Calculated properties

When SiSn in R3m is calculated with DFT (PBEsol), the lattice constant a is 4.215 Å and the lattice parameter c is 41.83 Å.
We ran DFT (PBE) on Fe2Ni9Pt in P-3m1 and found that its lattice constant a is 5.076 Å, its lattice parameter c is 6.198 Å, its ρ_calc is 10.03 g cm⁻³, its mean nearest-neighbor separation is 2.495 Å and its shortest interatomic distance is 2.474 Å.
We ran DFT (PBE) on BrCl2K3 in P-3m1 and found that its lattice constant a is 5.468 Å and its lattice parameter c is 6.937 Å.
We ran r²SCAN+D3(BJ) on tin substituting for aluminum (site 3 of 4) in ordered AlSe0.75S0.25 in P3m1 (1 out of 16) and found that its lattice constant a is 3.699 Å, its lattice parameter c is 16.29 Å, its average of the 4 shortest interatomic distances from the doping site is 2.633 Å and its relative variation of the volume per atom is -0.191 %.
We ran DFT (PBEsol) on Cu7InO4 in C2/m and found that its lattice constant a is 6.275 Å, its lattice parameter b is 5.902 Å and its lattice parameter c is 9.159 Å.
When bromine substituting for selenium (site 2 of 3) in HfSSe3Sn in P3m1 (16.7% Br-doped) is calculated with PBE+D3(BJ), the lattice constant a is 3.730 Å, the lattice parameter c is 12.15 Å, the average of the 3 shortest interatomic distances from the doping site is 2.787 Å and the relative variation of the volume per atom is 0.069 %.
We ran PBE+D3(BJ) on Sb6S2Se3Te4 in P1 and found that its lattice constant a is 4.100 Å, its lattice parameter b is 9.895 Å and its lattice parameter c is 10.82 Å.
We ran DFT (PBEsol) on ordered Zr0.5Ti0.5O2 in C2 (remark: doubtful) and found that its lattice constant a is 5.523 Å and its lattice parameter b is 5.533 Å.
We ran DFT (PBEsol) on aluminum substituting for silicon (site 1 of 2) in ordered Sn0.2Si0.3Ge0.5 in C2 (1 out of 9) and found that its lattice constant a is 12.93 Å, its lattice parameter b is 5.748 Å, its lattice parameter c is 9.141 Å, its average of the 4 shortest interatomic distances from the doping site is 2.467 Å and its relative variation of the volume per atom is 0.795 %.
We ran DFT-LDA on ordered Ga0.5Al1.5O3 in R3 and found that its lattice constant a is 4.795 Å and its lattice parameter c is 13.01 Å.
We ran rev-vdW-DF2 on sulfur substituting for nitrogen (site 5 of 6) in AlBN2 in Cm (1 out of 18) and found that its lattice constant a is 11.53 Å, its lattice parameter b is 2.756 Å, its lattice parameter c is 7.743 Å, its avg. dopant–NN distance is 1.794 Å and its relative variation of the volume per atom is 5.237 %.
When GaIn3P3Sb in Pmm2 is calculated with DFT (PBEsol), the lattice constant a is 4.174 Å, the lattice parameter b is 8.423 Å and the lattice parameter c is 5.901 Å.
When Ga4AlAs5 in I-4 is calculated with DFT (PBEsol), the lattice constant a is 8.996 Å, the lattice parameter c is 5.689 Å, the ρ_calc is 4.909 g cm⁻³, the mean nearest-neighbor separation is 2.462 Å and the shortest interatomic distance is 2.459 Å.
When MgCd3HgTe5 in Imm2 is calculated with DFT (PBE), the lattice constant a is 4.682 Å, the lattice parameter b is 4.682 Å and the lattice parameter c is 32.84 Å.
We ran DFT (PBEsol) on antimony substituting for tin in HfO4Sn in Cmmm (biaxial ε∥ = +3% on (001) ≡ {001}_tet, doping level 1/4) and found that its lattice constant a is 6.977 Å, its lattice parameter b is 7.029 Å, its lattice parameter c is 3.159 Å, its average of the 6 shortest interatomic distances from the doping site is 2.132 Å and its relative variation of the volume per atom is 0.631 %.
When tantalum substituting for tungsten in Mo5W in P2/m (25% Ta-doped) is calculated with DFT (PBEsol), the lattice constant a is 2.721 Å, the lattice parameter b is 4.437 Å, the lattice parameter c is 7.677 Å, the average of the 8 shortest interatomic distances from the doping site is 2.736 Å and the relative variation of the volume per atom is 0.344 %.
When vanadium substituting for tellurium in Ni3TeO6 (trinickel tellurate) in R3 (1 out of 4) is calculated with DFT (PBEsol), the lattice constant a is 5.013 Å, the lattice parameter c is 13.70 Å, the average of the 6 shortest interatomic distances from the doping site is 1.931 Å and the relative variation of the volume per atom is -2.517 %.
We ran DFT (PBE) on phosphorus substituting for germanium in CGeSi2 in P-4m2 (1 out of 8) and found that its lattice constant a is 3.473 Å, its lattice parameter c is 5.074 Å, its average of the 4 shortest interatomic distances from the doping site is 2.281 Å and its relative variation of the volume per atom is -0.809 %.
When a (110)-oriented film of CuSn4 (thickness ≈ 8 Å) is calculated with DFT (PBEsol), the lattice constant a is 6.280 Å, the lattice parameter b is 6.694 Å, the mean nearest-neighbor separation is 2.653 Å and the distance between the outermost atomic planes is 7.110 Å.
We ran DFT (PBE) on rutile-type silicon dioxide and found that its lattice constant a is 4.227 Å, its lattice parameter c is 2.689 Å, its ρ_calc is 4.152 g cm⁻³, its mean nearest-neighbor separation is 1.772 Å and its shortest interatomic distance is 1.772 Å. Experimentally, SiO2 (P42/mnm) has a = 4.18, c = 2.667 Å (stishovite) and a density of 4.28 g/cm³ (stishovite, calculated from X-ray cell).
We ran r²SCAN+rVV10 on fluorine substituting for sulfur (3-fold site) in PbS2Zn in R3m (1 out of 14) and found that its lattice constant a is 3.805 Å, its lattice parameter c is 22.37 Å, its average of the 3 shortest interatomic distances from the doping site is 2.225 Å and its relative variation of the volume per atom is -1.400 %.
When CdCl2 (cadmium(II) chloride) in R-3m is calculated with r²SCAN+D3(BJ), the lattice constant a is 3.842 Å, the lattice parameter c is 17.38 Å, the ρ_calc is 4.111 g cm⁻³, the mean nearest-neighbor separation is 2.642 Å and the avg. interlayer spacing is 5.793 Å. Experiment gives it a = 3.845, c = 17.457 Å (CdCl2 type) and a density of 4.047 g/cm³ (hexagonal, 298 K).
When oxygen substituting for nitrogen (next to 4 Ga) in AlGa2N3 in P3m1 (8.33% O-doped) is calculated with DFT (PBEsol), the lattice constant a is 3.167 Å, the lattice parameter c is 7.760 Å, the average of the 4 shortest interatomic distances from the doping site is 2.003 Å and the relative variation of the volume per atom is 1.241 %.
We ran r2SCAN meta-GGA on Na2ThF6 in P-62m and found that its lattice constant a is 5.947 Å, its lattice parameter c is 3.822 Å, its ρ_calc is 5.560 g cm⁻³, its mean nearest-neighbor separation is 2.266 Å and its shortest interatomic distance is 2.259 Å.